DFT results

Compound; Space group; Case; Method; Remark; Defect formation energy [eV]
trigonal ordered Sn0.2Si0.8C; P3m1; neutral carbon vacancy (V_C) (site 3 of 5), 30-atom supercell, referenced to the pure elements; BLYP; doubtful: it includes the strain energy of another functional's geometry; -0.03
tetragonal HfNbC2; P4/mmm; neutral niobium vacancy (V_Nb), 32-atom supercell, referenced to the pure elements; rev-vdW-DF2; doubtful: it includes the strain energy of another functional's geometry; 6.21
tetragonal ordered In0.5Ga0.375Al0.125N; P-4; neutral nitrogen vacancy (V_N) (next to 1 Ga and 3 In), 32-atom supercell, referenced to the pure elements; SevenNet-l3i5 (machine-learned potential); -; 2.10
cubic Cu5Zn8; I-43m; neutral zinc vacancy (V_Zn) (11-fold site), 26-atom simulation cell, Zn-rich chemical potentials; GGA-PBE; doubtful; 0.73
trigonal K2NaCl3; P-3m1; neutral chlorine vacancy (V_Cl) (next to 3 K and 3 Na), 24-atom supercell, referenced to the pure elements; GGA-PBE; -; 4.46
zinc-blende BP; F-43m; neutral B-on-P antisite, 54-atom cell, P-rich; GGA-PBEsol; doubtful; 4.10
tetragonal ordered Zr0.75Ti0.25O2; I-42m; neutral lithium interstitial (Li_i), 24-atom supercell, referenced to the pure elements; SevenNet-0 (machine-learned potential); -; 0.22
AlGa2P3; I-4m2; neutral P vacancy (next to 4 Ga), 30-atom cell, from the pure elements; GGA-PBEsol; -; 3.66
orthorhombic ordered W0.25Mo0.75S2; Pmm2; neutral native molybdenum interstitial (Mo_i), 24-atom supercell, referenced to the pure elements; r2SCAN+D3(BJ); doubtful; 2.36
orthorhombic Sn2Si4C3Ge3; Pmm2; neutral native carbon interstitial (C_i), 24-atom supercell, referenced to the pure elements; r²SCAN; doubtful: it includes the strain energy of another functional's geometry; 2.15
trigonal Si2CGe; P3m1; neutral hydrogen interstitial (H_i), 36-atom supercell, referenced to the pure elements; GGA-PBEsol; doubtful: it includes the strain energy of another functional's geometry; 0.20
rhombohedral TaWMoN3; R3; neutral carbon interstitial (C_i), 24-atom supercell, referenced to the pure elements; revTPSS; doubtful: it includes the strain energy of another functional's geometry; 4.17
tetragonal MoPO5; P4/n; neutral molybdenum vacancy (V_Mo), 28-atom supercell, referenced to the pure elements; r²SCAN; -; 11.05
rhombohedral Sc2O3; R-3c; neutral oxygen vacancy (V_O), 40-atom simulation cell, O-rich chemical potentials; GGA-PBEsol; -; 6.74
orthorhombic ordered PbTi0.5Hf0.5O3; Pmm2; neutral oxygen vacancy (V_O) (site 4 of 5), 30-atom supercell, referenced to the pure elements; MACE-MPA-0 (machine-learned potential); -; 4.52
SnBi4Te7; P-3m1; neutral Te-on-Bi antisite (site 2 of 2), 36-atom cell, from the pure elements; rev-vdW-DF2; -; 1.27